Calculated properties

When the (013) surface of HfNiSi (Pnma) (no spin) is calculated with r²SCAN, the electron work function is 4.2 eV. When Na3CdOF3 (P4/mmm) is calculated with r²SCAN, the ΔEf is -2.5 eV per atom.